Computed values

Crystal & Space group & Case & Theory & Result \\
\hline
O$_{5}$SbV & C2/c, #15 & at 600 K & r²SCAN & frequency below which heat is carried in 100 nm grains (50%) 89 cm-1; frequency below which heat is carried in 100 nm grains (90%) 305 cm-1 \\
Ca3Rh2Ge3O12 & Ia-3d & at 600 K & r²SCAN & frequency below which heat is carried in 100 nm grains (50%) 86 cm-1; frequency below which heat is carried in 100 nm grains (90%) 205 cm-1 \\
BiIn$_{2}$MnS$_{6}$ & P2$_{1}$/m, #11 & at 300 K & r²SCAN+rVV10 & frequency below which heat is carried in 100 nm grains (50%) 42 cm-1; frequency below which heat is carried in 100 nm grains (90%) 151 cm-1 \\
FHMgO & Pnma, #62 & at 300 K & r²SCAN & frequency below which heat is carried in 100 nm grains (50%) 146 cm-1 \\
CsPt(SO4)2 & P-1 & at 300 K & r²SCAN & frequency below which heat is carried in 100 nm grains (50%) 54 cm-1 \\
FeH2P2O7 & C2/c & at 600 K & r²SCAN+U & frequency below which heat is carried in 100 nm grains (90%) 251 cm-1 \\
KV(SO4)2 & C2/m & at 300 K & r²SCAN+U & frequency below which heat is carried in 100 nm grains (50%) 104 cm-1 \\
CaB2O4 & Pbcn & at 300 K & r²SCAN & frequency below which heat is carried in 100 nm grains (50%) 235 cm-1 \\
K$_{2}$Mg(H$_{2}$P$_{2}$O$_{7}$)$_{2}$·2H$_{2}$O & P$\bar{1}$, #2 & at 300 K & r²SCAN & frequency below which heat is carried in 100 nm grains (90%) 239 cm-1 \\
KSbB2O6 & Cc & at 300 K & r²SCAN & frequency below which heat is carried in 100 nm grains (90%) 224 cm-1 \\
NbO$_{12}$P$_{4}$ & C2/c, #15 & at 300 K & r²SCAN & frequency below which heat is carried in 100 nm grains (90%) 335 cm-1 \\
beta-Li$_{2}$O$_{4}$S & - & at 300 K & r²SCAN & frequency below which heat is carried in 100 nm grains (50%) 72 cm-1; frequency below which heat is carried in 100 nm grains (90%) 167 cm-1 \\
monoclinic BaCO$_{3}$ & P2$_{1}$/m, #11 & at 300 K & r²SCAN & frequency below which heat is carried in 100 nm grains (90%) 136 cm-1 \\
Mg4P6N12Se & I-43m & at 300 K & r²SCAN & frequency below which heat is carried in 100 nm grains (50%) 147 cm-1; frequency below which heat is carried in 100 nm grains (90%) 355 cm-1 \\
AgNiO$_{8}$S$_{2}$ & P$\bar{1}$, #2 & at 300 K & r²SCAN+U & frequency below which heat is carried in 100 nm grains (50%) 57 cm-1 \\
CoSb3 & Im-3 & at 300 K & r²SCAN & frequency below which heat is carried in 100 nm grains (50%) 59 cm-1; frequency below which heat is carried in 100 nm grains (90%) 137 cm-1 \\
O$_{12}$Sr$_{4}$TiZr$_{3}$ & P$\bar{1}$, #2 & at 300 K & r²SCAN & frequency below which heat is carried in 100 nm grains (50%) 144 cm-1; frequency below which heat is carried in 100 nm grains (90%) 354 cm-1 \\
GeO$_{6}$Si$_{2}$ & C2/c, #15 & at 300 K & r²SCAN & frequency below which heat is carried in 100 nm grains (50%) 107 cm-1; frequency below which heat is carried in 100 nm grains (90%) 301 cm-1 \\
PdS2O7 & P21/c & at 300 K & r²SCAN & frequency below which heat is carried in 100 nm grains (50%) 49 cm-1 \\
grossular garnet Al$_{2}$Ca$_{3}$O$_{12}$Si$_{3}$ & - & at 600 K & r²SCAN & frequency below which heat is carried in 100 nm grains (50%) 104 cm-1; frequency below which heat is carried in 100 nm grains (90%) 288 cm-1 \\
Mo$_{3}$O$_{14}$P$_{2}$Sr & P2$_{1}$/m, #11 & at 600 K & r²SCAN+U & frequency below which heat is carried in 100 nm grains (50%) 65 cm-1; frequency below which heat is carried in 100 nm grains (90%) 534 cm-1 \\
CaH4C4O6 & C2221 & at 300 K & r²SCAN & frequency below which heat is carried in 100 nm grains (90%) 208 cm-1 \\
CaCsO$_{9}$P$_{3}$ & Pnma, #62 & at 300 K & r²SCAN & frequency below which heat is carried in 100 nm grains (90%) 454 cm-1 \\
Na$_{2}$O$_{8}$S$_{2}$ & P$\bar{1}$, #2 & at 300 K & r²SCAN & frequency below which heat is carried in 100 nm grains (50%) 67 cm-1 \\
AgCuF$_{6}$Mg & P$\bar{3}$1c, #163 & at 300 K & r²SCAN & frequency below which heat is carried in 100 nm grains (50%) 63 cm-1; frequency below which heat is carried in 100 nm grains (90%) 222 cm-1 \\
SrSO4 & P21/c & at 300 K & r²SCAN & frequency below which heat is carried in 100 nm grains (50%) 66 cm-1 \\
B$_{36}$CMg$_{3}$Si$_{9}$ & R3m, #160 & at 600 K & r²SCAN & frequency below which heat is carried in 100 nm grains (50%) 313 cm-1; frequency below which heat is carried in 100 nm grains (90%) 561 cm-1 \\
HMg$_{2}$O$_{5}$P & Pnma, #62 & at 300 K & r²SCAN & frequency below which heat is carried in 100 nm grains (50%) 102 cm-1 \\
O$_{5}$V$_{2}$ & Cc, #9 & at 300 K & r²SCAN & frequency below which heat is carried in 100 nm grains (50%) 65 cm-1; frequency below which heat is carried in 100 nm grains (90%) 304 cm-1 \\
BaCoO$_{8}$S$_{2}$ & P$\bar{1}$, #2 & at 300 K & r²SCAN+U & frequency below which heat is carried in 100 nm grains (50%) 82 cm-1 \\
CrKO$_{8}$S$_{2}$ & P$\bar{3}$, #147 & at 300 K & r²SCAN+U & frequency below which heat is carried in 100 nm grains (50%) 93 cm-1 \\
BaClN$_{3}$ & P2$_{1}$/m, #11 & at 300 K & r²SCAN & frequency below which heat is carried in 100 nm grains (90%) 142 cm-1 \\